DFT results

1. AlN(10-10) passivated with one NH2 group on every outermost Al and one H atom on every outermost N, band of the symmetric C-H stretch of CH3 bonded to C (3 modes per cell) at the reacting site after the step N-H* + Hf(NEtMe)4 → N-Hf(NEtMe)3* + HNEtMe, 0.9 nm² surface cell: r2SCAN+rVV10 (remark: noisy force constants; the product may have lower forms) bond-projected interatomic force constant in Cartesian coordinates 29.6 eV/Å²